diamond cubic Si [Fd-3m], B on Si's site next to Te on Si's site, net spin 0 μB at charge +1 and 1 μB at charge 0 by DD-r2SCAN (remark: depends on the cell's size; such values missed their lab check) → relaxation energy (charge +1, from the geometry of charge 0) 0.03 eV, Huang Rhys factor (charge +1, from the geometry of charge 0) 0.69, effective phonon energy (charge +1, along the +1/0 configuration coordinate) 38 meV, relaxation energy (charge 0, from the geometry of charge +1) 0.02 eV, Huang Rhys factor (charge 0, from the geometry of charge +1) 0.67, effective phonon energy (charge 0, along the +1/0 configuration coordinate) 36 meV
zinc-blende GaP [F-43m], Sb on Ga's site, net spin 0 μB at charge 0 and 1 μB at charge -1 by HISS (remark: such values missed their lab check) → relaxation energy (charge 0, from the geometry of charge -1) 0.35 eV, Huang Rhys factor (charge 0, from the geometry of charge -1) 21, effective phonon energy (charge 0, along the 0/-1 configuration coordinate) 16 meV, effective phonon energy (charge -1, along the 0/-1 configuration coordinate) 9 meV, emission width at 0 K (hole capture at charge -1) 0.11 eV